Calculated properties

B3LYP-D4/C-PCM with 12 explicit outer waters run on uncharged aqueous species [Ta(C6H4O2)2(OH)(H2O)2], pentagonal bipyramidal, singlet, ligand bound by 4 phenolic O; ligand, in any protonation state: catecholate finished: mean bond length from Ta to the ligand's phenolic O = 2.067 Å, Ta–O(H) bond length (avg.) = 1.934 Å, d_avg(Ta–OH₂) = 2.172 Å, number of H-bonds donated to outer-shell waters = 5, number of H-bonds accepted from outer-shell waters = 4
B3LYP-D4/C-PCM with 12 explicit outer waters run on aqueous [Ta(C6H4O2)(OH)3(H2O)], octahedral, singlet, ligand bound by 2 phenolic O; ligand, in any protonation state: catecholate finished: mean bond length from Ta to the ligand's phenolic O = 2.042 Å, Ta–O(H) bond length (avg.) = 1.932 Å, d_avg(Ta–OH₂) = 2.241 Å, number of H-bonds donated to outer-shell waters = 4, number of H-bonds accepted from outer-shell waters = 5